With r2SCAN, we obtain for a Zn atom (bonded to 4 O; 2.48 Å from the defect) at interstitial H (charge -1; as a hydroxyl; nearest metals Ga at 2.4 Å, Zn at 2.5 Å, Zn at 2.5 Å, Zn at 2.9 Å and Ga at 3.1 Å) in InGaZnO4 (amorphous, low density, 5.53 g/cm³) (remark: such values missed their lab check; a learned potential made the glass; it may ionize in a larger cell; metals trap two of the electrons, and in HSE06 such forms are almost never as stable as charge +1; includes a lasting rearrangement of the glass) a C_Q (e²qQ/h) of ⁶⁷Zn of -23.3 MHz and a quadrupolar asymmetry parameter ηQ of 0.38.
Calculations on a Zn atom (bonded to 4 O at 1.92 to 2.17 Å) in amorphous 2:2:1 indium-gallium-zinc oxide (defect-free, quenched sample 4) with HSE06 on r2SCAN geometries (remark: such values missed their lab check; a learned potential made the glass) yield a C_Q (e²qQ/h) of ⁶⁷Zn of 24.6 MHz.
With LAK on r2SCAN geometries, we obtain for a Zn atom (bonded to 4 O at 1.93 to 2.15 Å) in amorphous ternary oxide containing indium and zinc in a mole ratio of 1 to 1 (defect-free, quenched sample 4) (remark: such values missed their lab check; a learned potential made the glass) a C_Q (e²qQ/h) of ⁶⁷Zn of 14.8 MHz.
Calculations on a Zn atom (bonded to 3 O; to 5 O without the defect; 2.44 Å from the defect) at interstitial H (charge -1; as a hydroxyl; nearest metals Zn at 2.3 Å, Zn at 2.4 Å, Zn at 2.5 Å, Zn at 2.7 Å and Zn at 2.9 Å) in amorphous ternary oxide containing indium and zinc in a mole ratio of 1 to 3 with LAK on r2SCAN geometries (remark: such values missed their lab check; a learned potential made the glass; it may ionize in a larger cell; metals trap two of the electrons, and in HSE06 such forms are almost never as stable as charge +1; includes a lasting rearrangement of the glass) yield a C_Q (e²qQ/h) of ⁶⁷Zn of 22.2 MHz.
With LAK on r2SCAN geometries, we obtain for a Zn atom (bonded to 4 O; 2.95 Å from the defect) at interstitial H (charge -1; as H on metal; nearest metals In at 1.9 Å, In at 1.9 Å, Ga at 2.7 Å, Zn at 3.0 Å and Zn at 3.0 Å) in amorphous 3:1:1 indium-gallium-zinc oxide (remark: such values missed their lab check; a learned potential made the glass; usually not the lowest form at this charge; includes a lasting rearrangement of the glass) a C_Q (e²qQ/h) of ⁶⁷Zn of 15.4 MHz.
With HSE06 on r2SCAN geometries, we obtain for a Zn atom (bonded to 4 O at 1.95 to 2.08 Å) in amorphous 3:1:2 indium-gallium-zinc oxide (defect-free, quenched sample 7) (remark: such values missed their lab check; a learned potential made the glass; the sign means little, as η is near 1) a C_Q (e²qQ/h) of ⁶⁷Zn of -12.5 MHz.
With HSE06 on r2SCAN geometries, we obtain for a Zn atom (bonded to 5 O; 2.71 Å from the defect) at interstitial H (charge -1; as a hydroxyl; nearest metals Zn at 2.4 Å, Ga at 2.4 Å, Zn at 2.4 Å, Zn at 2.7 Å and Zn at 2.7 Å) in amorphous ternary oxide containing gallium and zinc in a mole ratio of 1 to 2 (remark: such values missed their lab check; a learned potential made the glass; metals trap two of the electrons, and in HSE06 such forms are almost never as stable as charge +1) a C_Q (e²qQ/h) of ⁶⁷Zn of 24.6 MHz.
With r2SCAN, we obtain for a Zn atom (bonded to 4 O; 2.41 Å from the defect) at an O vacancy (charge +2; the missing O was bonded to 1 In, 1 Ga and 1 Zn; nearest metals Zn at 2.4 Å, Ga at 2.7 Å, In at 2.8 Å, Zn at 3.2 Å and Zn at 3.3 Å) in amorphous 5:1:6 indium-gallium-zinc oxide (remark: such values missed their lab check; a learned potential made the glass) a C_Q (e²qQ/h) of ⁶⁷Zn of -24.1 MHz and a quadrupolar asymmetry parameter ηQ of 0.86.
Calculations on a Zn atom (bonded to 4 O at 1.95 to 1.99 Å) in amorphous 2:1:2 indium-gallium-zinc oxide (defect-free, quenched sample 2) with HSE06 on r2SCAN geometries (remark: such values missed their lab check; a learned potential made the glass) yield a C_Q (e²qQ/h) of ⁶⁷Zn of 14.8 MHz.
With HSE06 on r2SCAN geometries, we obtain for a Zn atom (bonded to 4 O at 1.98 to 2.04 Å) in amorphous In-Zn oxide (In:Zn = 2:1) (defect-free, quenched sample 2) (remark: such values missed their lab check; a learned potential made the glass) a C_Q (e²qQ/h) of ⁶⁷Zn of 11.4 MHz.
Calculations on a Zn atom (bonded to 5 O at 1.99 to 2.20 Å) in amorphous 2:1:3 indium-gallium-zinc oxide (defect-free, quenched sample 2) with HSE06 on r2SCAN geometries (remark: such values missed their lab check; a learned potential made the glass) yield a C_Q (e²qQ/h) of ⁶⁷Zn of 16.5 MHz.
With LAK on r2SCAN geometries, we obtain for a Zn atom (bonded to 5 O at 2.02 to 2.22 Å) (the higher in coupling of 2 such) in amorphous In-Ga-Zn oxide (In:Ga:Zn = 4:1:1) (defect-free, quenched sample 4) (remark: such values missed their lab check; a learned potential made the glass) a C_Q (e²qQ/h) of ⁶⁷Zn of 16.1 MHz.
Calculations on a Zn atom (bonded to 3 O and 1 H; to 4 O without the defect; 2.04 Å from the defect) at an O vacancy holding one H (charge -1; as H on metal; the missing O was bonded to 1 In, 1 Ga and 2 Zn; nearest metals Ga at 1.7 Å, Zn at 2.1 Å, In at 2.5 Å, Zn at 2.9 Å and Zn at 3.5 Å) in amorphous 4:2:3 indium-gallium-zinc oxide with r2SCAN (remark: such values missed their lab check; a learned potential made the glass; it may ionize in a larger cell; metals trap two of the electrons, and in HSE06 such forms are almost never as stable as charge +1) yield a C_Q (e²qQ/h) of ⁶⁷Zn of -40.8 MHz and a quadrupolar asymmetry parameter ηQ of 0.62.
With r2SCAN, we obtain for a Zn atom (bonded to 5 O; to 4 O without the defect; 3.62 Å from the defect) at an O vacancy holding one H (charge +1; as H on metal; the missing O was bonded to 1 In and 2 Ga; nearest metals Ga at 1.8 Å, In at 2.2 Å, Ga at 2.9 Å, Ga at 3.4 Å and Ga at 3.6 Å) in amorphous 2:3:1 indium-gallium-zinc oxide (remark: such values missed their lab check; a learned potential made the glass; includes a lasting rearrangement of the glass) a C_Q (e²qQ/h) of ⁶⁷Zn of -13.2 MHz and a quadrupolar asymmetry parameter ηQ of 0.49.
With r2SCAN, we obtain for a Zn atom (bonded to 4 O; 3.46 Å from the defect) at an O vacancy (charge +2; the missing O was bonded to 4 In; nearest metals In at 2.1 Å, In at 2.2 Å, In at 2.4 Å, In at 2.8 Å and Zn at 3.0 Å) in amorphous In-Zn oxide (In:Zn = 1:2) (remark: such values missed their lab check; a learned potential made the glass; includes a lasting rearrangement of the glass; the sign means little, as η is near 1) a C_Q (e²qQ/h) of ⁶⁷Zn of 18.6 MHz and a quadrupolar asymmetry parameter ηQ of 0.94.
Calculations on a Zn atom (bonded to 4 O; 3.65 Å from the defect) at an O vacancy holding one H (charge +1; as H on metal; the missing O was bonded to 1 In and 2 Zn; nearest metals Zn at 1.9 Å, In at 2.1 Å, Zn at 2.4 Å, Zn at 3.0 Å and Zn at 3.0 Å) in amorphous 1:3:6 indium-gallium-zinc oxide with HSE06 on r2SCAN geometries (remark: such values missed their lab check; a learned potential made the glass) yield a C_Q (e²qQ/h) of ⁶⁷Zn of 25.2 MHz.
Calculations on a Zn atom (bonded to 4 O; 3.92 Å from the defect) at an O vacancy (charge +2; the missing O was bonded to 4 In; nearest metals In at 2.1 Å, In at 2.2 Å, In at 2.6 Å, In at 2.9 Å and In at 3.5 Å) in amorphous 2:1:1 indium-gallium-zinc oxide with r2SCAN (remark: such values missed their lab check; a learned potential made the glass) yield a C_Q (e²qQ/h) of ⁶⁷Zn of 20.2 MHz and a quadrupolar asymmetry parameter ηQ of 0.78.
With r2SCAN with semicore states, we obtain for a Zn atom (bonded to 4 O at 1.91 to 2.08 Å) in amorphous In-Ga-Zn oxide (In:Ga:Zn = 1:1:2) (defect-free, quenched sample 3) (remark: such values missed their lab check; a learned potential made the glass; the sign means little, as η is near 1) a C_Q (e²qQ/h) of ⁶⁷Zn of 18.6 MHz.
Calculations on a Zn atom (bonded to 4 O; 3.59 Å from the defect) at an O vacancy holding one H (charge -1; as H on metal; the missing O was bonded to 4 Zn; nearest metals Zn at 1.8 Å, Zn at 1.9 Å, Zn at 2.2 Å, Zn at 2.8 Å and Zn at 3.4 Å) in amorphous ternary oxide containing indium and zinc in a mole ratio of 1 to 5 with LAK on r2SCAN geometries (remark: such values missed their lab check; a learned potential made the glass; it may ionize in a larger cell; metals trap two of the electrons, and in HSE06 such forms are almost never as stable as charge +1) yield a C_Q (e²qQ/h) of ⁶⁷Zn of -15.8 MHz.
Calculations on a Zn atom (bonded to 5 O at 1.95 to 2.23 Å) in amorphous ternary oxide containing gallium and zinc in a mole ratio of 1 to 1 (defect-free, quenched sample 1) with r2SCAN with semicore states (remark: such values missed their lab check; a learned potential made the glass) yield a C_Q (e²qQ/h) of ⁶⁷Zn of 13.7 MHz.
With HSE06 on r2SCAN geometries, we obtain for a Zn atom (bonded to 4 O; 3.87 Å from the defect) at an O vacancy (charge 0; the missing O was bonded to 3 In and 1 Zn; nearest metals In at 1.7 Å, In at 1.9 Å, Zn at 2.2 Å, In at 2.7 Å and In at 3.5 Å) in amorphous 5:1:3 indium-gallium-zinc oxide (remark: such values missed their lab check; a learned potential made the glass) a C_Q (e²qQ/h) of ⁶⁷Zn of 18.2 MHz.
With r2SCAN, we obtain for a Zn atom (bonded to 4 O at 1.93 to 2.10 Å) in amorphous 1:2:1 indium-gallium-zinc oxide (defect-free, quenched sample 2) (remark: such values missed their lab check; a learned potential made the glass; the sign means little, as η is near 1) a C_Q (e²qQ/h) of ⁶⁷Zn of 10.3 MHz and a quadrupolar asymmetry parameter ηQ of 0.91.
With HSE06 on r2SCAN geometries, we obtain for a Zn atom (bonded to 4 O; 2.47 Å from the defect) at interstitial H (charge +1; as a hydroxyl; nearest metals Zn at 2.3 Å, Zn at 2.4 Å, Zn at 2.5 Å, Zn at 2.7 Å and Zn at 3.0 Å) in amorphous Ga-Zn oxide (Ga:Zn = 1:5) (remark: such values missed their lab check; a learned potential made the glass) a C_Q (e²qQ/h) of ⁶⁷Zn of 24.7 MHz.